[PBEsol+DMFT at 600 K with a fixed double counting, paramagnetic] Ru5ZnSi4 (P4/mmm): theoretical paramagnetic-phase band gap from dynamical mean-field theory = 0.0 eV, DMFT mass enhancement = 1.10, DMFT-calculated electronic heat capacity coefficient per f.u. = 7.5 mJ/(mol K²), DMFT instantaneous local magnetic moment = 1.406 Bohr magnetons, local magnetic moment at long times in dynamical mean-field theory = 0.06 Bohr magnetons
[r2SCAN+rVV10] KLi2(OH)3 (P21/m): total magnetic moment per atom = 0.00 μB/atom
[r²SCAN] Dy2PdGe (P21/m): formation energy = -0.99 eV/atom
[r²SCAN] Nb4BeC2 (Cmcm): volume per atom = 13.1 A^3/atom
[r²SCAN] Mn3C (Pnma) (remark: the magnetic order is undecided): total magnetic moment per atom = 0.67 μB/atom
[r2SCAN+U] V8O15 (P-1): bulk modulus K = 207 GPa
[r2SCAN+rVV10] Rb6Au2Se (R-3m), (10-17) surface (remark: perhaps lowered by a distortion): surface energy = 0.12 J/m2
[r²SCAN] L21 Co2TaAl, (2 1 1) surface: work function Φ = 4.07 eV
[r²SCAN] ZrNiPb (F-43m), (111) surface, no spin: surface energy = 1.71 J/m2
[HSE06] ZrPtGe (F-43m): formation energy = -1.20 eV/atom
[r²SCAN] Mg3SeS2 (P-3m1): volume per atom = 18.6 A^3/atom
[vdW-DF-cx] Bi2Ge3Se6 (R3m): volume per atom = 24.9 A^3/atom
[r2SCAN+rVV10] SiTe (Cmc21): bulk modulus K = 28 GPa
[r2SCAN+rVV10] CdGa4As4S (R3m), (11-23) surface (remark: may be polar): surface energy = 0.95 J/m2
[r²SCAN] ScTaC2 (I41/amd): total magnetic moment per atom = 0.00 μB/atom
[HSE06+D3] Bi8Se3 (R-3m): theoretical band-gap energy = 0.00 eV
[PBEsol+DMFT at 600 K with a fixed double counting, paramagnetic] Fe3Ni (P4/mmm): theoretical paramagnetic-phase band gap from dynamical mean-field theory = 0.0 eV, max. local √⟨m_z²⟩ (DMFT) = 2.57 Bohr magnetons, local magnetic moment at long times in dynamical mean-field theory = 2.20 Bohr magnetons
[r²SCAN] Mg3AlN (Pm-3m): volume per atom = 15.9 A^3/atom
[r²SCAN] In2Ti2O7 (C2/m), (1 1 0) surface: surface energy = 1.09 J/m2
[r²SCAN] Y3Ru (Pnma), (111) surface: surface energy = 1.14 J/m2
[r²SCAN] ScMn3Rh3P4 (P-6m2): total magnetic moment per atom = 0.00 μB/atom
[r2SCAN+rVV10] monoclinic Cr3Se4: total magnetic moment per atom = 1.43 μB/atom
[r²SCAN] spinel CdIn2O4 (Fd-3m): total magnetic moment per atom = 0.00 μB/atom
[r²SCAN] Rb2AlH5 (P4/mmm): energy cost of H2 loss = 0.96 eV per molecule, first-step weight loss due to H2 release = 0.99 %